Calculated properties

We ran r2SCAN on a (0001) slab of NaBa4YIr2O12 (R-3m) (remark: may be polar) and found that its surface formation energy is 0.94 J m⁻².
When a (010) slab of LiGaS2 (Pca2_1) (different surface termination) is calculated with r2SCAN, the surface formation energy is 0.58 J m⁻².
We ran r2SCAN on a (110) slab of K2Se2O7 (C2/c) and found that its surface formation energy is 0.22 J m⁻².
When a (212) slab of Mo3Mn (P4/mmm) is calculated with r2SCAN, the surface formation energy is 2.83 J m⁻².
When a (001) slab of Ag4TeO5 (I-4m2) is calculated with r2SCAN, the surface formation energy is 0.62 J m⁻².
We ran r²SCAN+rVV10 on a (210) slab of PbSe2 (Pa-3) and found that its surface formation energy is 0.37 J m⁻².
We ran r2SCAN on a (10-2) slab of IrMoO6 (P2_1/c) and found that its surface formation energy is 0.63 J m⁻².
When a (0001) slab of Li6Cd2O2(O2)3 (R3m) is calculated with r²SCAN+rVV10, the surface formation energy is 0.83 J m⁻².